Calculated properties

the first transition state in the aqueous oxidation of the Si-H bond of Si(SiH3)F2-H (a cluster model of silicon) by peracetic acid with HF, 3 further explicit waters, etchant at 1 mol/L, its parts already together, multistep oxidation; at this point: Si-O forms and 3 H transfers
functional: ωB97M-V/SMD//B3LYP-D4
WBI of the Si–H bond to the leaving group: 0.86
net atomic charge of the silicon centre from intrinsic atomic orbitals: 1.30 e
leaving H atom charge (IAO): -0.19 e
Si-O Wiberg bond order (forming bond): 0.32

wurtzite AlN in P63mc, Sc on Al's site next to Zr on Al's site, charge +1, atom: Sc with 5 N at 2.02 to 2.80 Å, part of the defect
functional: r2SCAN ΔSCF
remark: such values missed their lab check, which had only other elements
Sc 2p BE shift referenced to the scandium-on-aluminum defect with charge 0: 0.50 eV
Sc 2p initial-state CLS vs. Sc_Al (q = 0): 0.53 eV
final-state component of the Sc 2p CLS (vs. Sc_Al with q = 0): -0.03 eV

In dangling bond with two As and two O back-bonds close to the interface between Al2O3 and the In-terminated InAs(001) surface, 1.0 Å below interface 1 on the InAs side, top Al2O3/cation-terminated InAs(001) interface
functional: TASK
remark: one site in one model; shallow levels aren't counted
sole stable charge state within the InAs band gap: 1 e

gas-phase proton-transfer reaction SiH3N(CH3)2 + H2O2 → SiH3OOH + HN(CH3)2
functional: r2SCAN-D4//ωB97X-D3(BJ)
remark: the same calculation in ωB97M-V missed its lab check on activation energies
H(TS) − H(separated reactants) at 298 K on the singlet (S = 0) surface: 27.6 kJ mol⁻¹